DFT results

## HfFe5 (space group F-43m), ε_[110] = +3.6%, uniaxial
PBEsol+DMFT results
largest persistent d-electron local moment in the paramagnet: 2.537 μB
largest instantaneous d-shell moment m_inst: 2.771 μB

## ordered Hf0.5Ti0.5S3 (space group Pm)
PBEsol+DMFT results
largest persistent d-electron local moment in the paramagnet: 0.038 μB
largest instantaneous d-shell moment m_inst: 1.478 μB